DFT results

When Si3H8* → SiH3SiH2* + SiH3* on silicon-terminated tetragonal WSi2(112) with 12.9 preadsorbed O/nm² (supercell area of 1.24 nm²) is calculated with rev-vdW-DF2 (remark: this method missed its lab check on clean surfaces' barriers; the surface itself rearranges; the layer rearranges into a higher form than its reference, and a lower one may exist; may include a further rebuilding of the surface; a lower path may have been missed; no saddle, and the path may rise further), the energy of the proposed path's top above the separately adsorbed products is 2.91 eV and the energy of the proposed path's top relative to the gas-phase reactant is 2.27 eV.